Calculated properties

When the (010) facet of NbVO₅ (space group Cm, monoclinic) (film thickness 3.7 Å) is calculated with PBE0+D3(BJ)-ATM, the ionisation energy is 8.31 eV. We ran r2SCAN meta-GGA on a neutral tellurium vacancy (next to 4 Bi, 1 In and 1 Sb) in a sheet of Bi₂InSbTe₆ (20-atom supercell, referenced to the pure elements) (remark: doubtful) and found that its E_f is 1.80 eV. We ran DFT (PBEsol) on oxygen substituting for nitrogen in MoN (space group P6₃/mmc, hexagonal) (1 in every 16 substituted) and found that its average DOS within approximately ±0.4 eV of the Fermi level is 0.444 states/eV per atom. When the (11-20) facet of ZrNbC₂ (space group R-3m, rhombohedral) (film thickness 6.4 Å) is calculated with r2SCAN meta-GGA, the mean nearest-neighbour distance is 2.109 Å, the geometric slab thickness excluding atomic radii is 4.762 Å and the shortest interatomic distance d_min is 2.044 Å.